Simulation summary

RPBE run on a single Co adatom on Cu(100) with Ta in a quarter of its top layer (remark: not checked against measurements; a lower route may have been missed; a lower site may have been missed; the adatom is metastable, as it's lower once it enters or rearranges the surface; it may sink or react before it hops; the adatom is partly embedded, or the surface buckles under it; the added element's arrangement is assumed) finished: hopping diffusion barrier in the easiest direction = 0.525 eV, barrier for exchange with a surface atom = 0.620 eV